First-principles data

orthorhombic barium cerium oxide (Pnma) | HSE | theoretical band gap 4.1 eV; vs experimental value: optical gap = 3.1 eV (powder, onset of absorption edge, air-annealed, optical transmission)
Co$_{2}$RhPt (P2/m) | r²SCAN | volume 13 Å³ per atom
RbErS$_{2}$ (R$\bar{3}$m) | r²SCAN (remark: 4f levels left out) | theoretical band gap 2.7 eV
orthorhombic perovskite NaPaO$_{3}$ | r²SCAN | volume 14 Å³ per atom
Mo$_{17}$O$_{24}$ (R$\bar{3}$) | r²SCAN+U | volume 12 Å³ per atom
S$_{4}$O$_{11}$ (P2$_{1}$) | r²SCAN | volume 15 Å³ per atom
La$_{16}$Ir$_{15}$SbO$_{48}$ (P$\bar{1}$) | r²SCANh | theoretical band gap 1.5 eV
In$_{17}$CmAs$_{6}$Se$_{36}$ (P1) | r²SCAN+rVV10 | density 5.53 g/cm³ | energy above competing phases 44 meV/atom | cohesive energy 3.30 eV/atom
As4S4 (C2/c), Ge on As's site | the study of a defect (r²SCAN+rVV10, against HSE06's band edges) | defect's formation energy in mid-gap, under the growth that favours it 0.86 eV
FeSi$_{23}$O$_{47}$F (P1) | r²SCAN | bulk modulus 36 GPa
Sr$_{8}$ZnIn$_{14}$GeSe$_{16}$S$_{16}$ (Pm) | HSEsol | magnetic moment 0.0 μB per atom
InGaAsP (R3m) | r²SCAN | density 4.97 g/cm³ | energy above competing phases 44 meV/atom | cohesive energy 3.29 eV/atom
Zr$_{5}$Nb$_{3}$N$_{8}$ (Im$\bar{3}$m) | GGA-PBEsol | shear modulus 161 GPa | Young's modulus 409 GPa
Pt$_{2}$Sc$_{2}$O$_{7}$ (Imma) | r²SCAN | volume 11 Å³ per atom
anti-CdI2-type dititanium monoxide(01$\bar{1}$1) surface (P$\bar{3}$m1) | r²SCAN | work function 3.5 eV
TeSe$_{2}$ (C2) | r²SCAN | volume 31 Å³ per atom